Calculated properties

the aqueous cleavage of the Y-O bond of Y(OH)2(H2O)-OSi(OH)3 (a cluster model of a silicate of Y) by H3PO4 (3 further explicit waters, etchant at 1 mol/L, a path on which the metal first binds the new group) was studied in LC-ωPBE-D3(BJ)/SMD//B3LYP-D4 (remark: this method missed its lab check; includes the metal's uptake of water; the metal may hold too few waters; forms with a further bridge, which can be much lower, were left out), where its ΔG of the product complex vs. separated reactants (25 °C) equals -124.8 kJ mol⁻¹.
Within optB88-vdW//rev-vdW-DF2, NH₂* on Cl-precovered Mo(321), 7.2 Cl nm⁻² (1.11 nm² cell) (remark: the same calculation in rev-vdW-DF2 missed its lab check on clean surfaces) is found to have a ΔE_form (ref. NH₃(g) and H₂(g)) of -1.29 eV and a ΔΔE_ads vs. clean surface (positive = weaker binding) of 0.46 eV.
The reaction Si-Si + HCl → Si-Cl + H-Si of one molecule with one Si-Si bond in amorphous SiOₓ with x = 1.5 (modelled as Si44O66) (at one 2.33 Å bond picked as typical, with the attacked Si bonded to 3 O and 1 Si, and the leaving Si to 1 O and 3 Si at angles of 104°, 108° and 114° to the bond) was studied in transition-state theory on r2SCAN+rVV10 (remark: not checked against measurements; the glass is a bond-switching model; other bonds change too; no tunnelling or back reaction), where its log10 prefactor (s⁻¹, incl. ZPE term, 900 °C) equals 11.7.
The etch step (*O)SiF3 + HF(g) + H2O(g) → *OH + H2O(g) + SiF4(g) (HF breaking the last Si-O back bond, with H2O as the proton's relay; once the site has reacted with 2 HF) on amorphous SiO2 with 4.1 OH per nm² (at a site where one Si atom starts bonded to F at 1.57, F at 1.57, F at 1.57, O at 1.59 Å, 1.45 nm² cell) was studied in ωB97M-V//r2SCAN+rVV10 with a CCSD(T) cluster correction (remark: r2SCAN+rVV10 missed its lab check on barriers; one patch of a glass that a learned potential made; one site of one small amorphous model; the surface is metastable, as it has a lower form), where its activation energy from the adsorbed state equals 0.68 eV, its TS energy relative to separated reactants equals -0.62 eV and its energy barrier of the back reaction from the adsorbed products equals 0.32 eV.
Within PBEsol with a finer k-mesh on r2SCAN+rVV10 geometries, the short-circuited W(110)/Pca2_1-HfO₂(001)/W(110) heterostructure (8 cation planes thick, bcc W strained to fit the film, abrupt single-domain model, polarization counted from cubic fluorite, with 1/2 O added for each outermost cation at its top interface, polarized away from the top interface) (remark: not checked against measurements; includes any change in the interface's reconstruction) is found to have an uncorrected ΔE_ox (stoichiometric → oxidised interface, vs. O₂ at 0 K) of -3.91 eV per O added.
Within HSE06 on r2SCAN geometries, a Zn atom (bonded to 4 O at 1.94 to 2.05 Å) (the lower in coupling of 2 such) in amorphous oxide with a metal composition of In:Ga:Zn = 1:3:6 (defect-free, quenched sample 7) (remark: such values missed their lab check; a learned potential made the glass) is found to have a QCC C_Q for Zn-67 of 9.6 MHz.
the reaction AlH2(CH3)* → AlH2* + CH3* on Al/Ru-terminated RuAl(110) was studied in harmonic transition-state theory on optB88-vdW//rev-vdW-DF2 (remark: the same calculation in rev-vdW-DF2 missed its lab check on barriers; the barrier may be far too high, as the path may not begin at the reactant's lowest pose; no saddle, as the path falls straight to the products), where its log10 of the reverse rate coefficient in s⁻¹ per surface site at 300 °C, for unit coverages of the reacting species equals 9.9 and its log10 γ at 300 °C, γ = reaction probability per gas-surface collision equals 0.0.
Co(CO)₃(NO)* dissociation to Co(CO)₂(NO)* and CO* on the Si-terminated CoSi₂(111) surface at a precoverage of 5.4 Co nm⁻² (1.12 nm² cell) was studied in rev-vdW-DF2 (remark: this method missed its lab check on clean surfaces' barriers; no saddle was found on the path; it binds differently on the clean surface; the clean surface's value is doubtful), where its coverage-induced shift of the proposed path's energy maximum (vs. clean surface, gas-phase reference) equals -2.94 eV.
Within HSE06, the Coᵢ defect in zinc-blende gallium(III) arsenide (charge +1, spin 1, about Td symmetry, nucleus: Ga with 4 As at 2.41 to 2.49 Å and 1 Co at 2.57 Å, 2.57 Å from the atom with the most spin, mean of 4 alike) is found to have a N↑ − N↓ in the atom's Voronoi cell of 0.001 electrons, a spin-up minus spin-down p occupation in the atom's PAW sphere of 0.005 electrons and an atomic d spin population ρ_d (PAW sphere) of -0.004 electrons.
An ordered monolayer of the sulfonic acid C4H10O3S (R-SO3H → RSO3* + ½ H2, R = butyl) on pristine (100) face of TiN (3.74 molecules per nm², 1 per cell) was studied in r2SCAN+rVV10 on rev-vdW-DF2 geometries (remark: this kind of calculation missed its lab check; such changes were mostly too negative), where its work function shift relative to the uncoated surface equals 1.24 eV.
OH adsorbed on AlN(10-10), with one NH2 on each top Al and one H on each top N (coverage 1.08 per nm², intact) was studied in r2SCAN+rVV10, where its deformation energy of the surface equals 1.53 eV, its adsorbate distortion energy equals 0.01 eV, its interaction energy of the deformed adsorbate and surface equals -2.55 eV, its E_c^nl contribution to E_ads equals -0.11 eV, its ΔZPE of adsorption equals 0.10 eV and its ω_max of the adsorbate (harmonic) equals 3841 cm-1.
Within TASK, V_As close to the interface of Al₂O₃ and As-terminated In₀.₅Ga₀.₅As(001) (3.8 Å into the In0.5Ga0.5As from interface 1, the upper As-terminated (001) face of In0.5Ga0.5As against Al2O3, at a site bonded to 2 Ga + 2 In) (remark: one site in one model; one charge is only metastable; includes a wider rearrangement of the stack; the same calculation in HSE06 missed its lab check) is found to have a thermodynamic charge-state transition energy (+3/+1) from the valence band top of In₀.₅Ga₀.₅As of -0.62 eV and a thermodynamic charge-state transition energy (+2/+1) from the valence band top of In₀.₅Ga₀.₅As of -1.05 eV.
Within r2SCAN+rVV10//rev-vdW-DF2, the reaction N2H4* → NH2NH* + H* on Ir(211) precovered with 1.6 (MeCp) per nm² (1.82 nm² cell) (remark: not checked against measurements) is found to have a Δ_rE for separately adsorbed species of -0.77 eV.
Within HSE06 + transition-state theory with a kT/h prefactor, a V_O centre in the near-interface region of the SiO₂/4H-SiC(112̄0) system (0.0 Å into the amorphous SiO2 from interface 1, total charge +1, reaction: Si-H-Si → Si-Si + H on a nearby anion) (remark: one path at one site in one model; not checked against measurements) is found to have a log₁₀ of the forward reaction rate (s⁻¹) including zero-point energy at 125 °C of -8.5, a log₁₀ of the forward reaction rate (s⁻¹) including zero-point energy at 400 °C of 0.5, a log10(k_reverse [s⁻¹]) at 125 °C, incl. ZPE of -8.3 and a log10(k_reverse [s⁻¹]) at 400 °C, incl. ZPE of 0.6.
Within PBEsol on r2SCAN+rVV10 geometries, a shorted MIM capacitor with a wurtzite Al₀.₆₇Sc₀.₃₃N(0001) dielectric and Mo(110) electrodes (8 cation planes thick, ordered alloy with zigzag chains of the rarer cation, bcc Mo strained to fit the film, abrupt single-domain model, with 1 N removed and 1 O added for each outermost cation at its top interface, polarized toward the top interface) (remark: not checked against measurements; includes any change in the interface's reconstruction) is found to have a ΔE relative to the stoichiometric interface, N₂ and O₂ references at 0 K, uncorrected of -2.69 eV per N replaced.
Sc on Ga's site next to a vacancy of Ga in wurtzite GaN (P63mc) (charge -3, atom: Sc with 4 N at 1.93 to 2.18 Å, part of the defect) was studied in PBEsol ΔSCF on r2SCAN geometries (remark: such values missed their lab check, which had only other elements), where its ΔE_B(Sc 2p) relative to Sc_Ga (q = 0) equals -1.57 eV.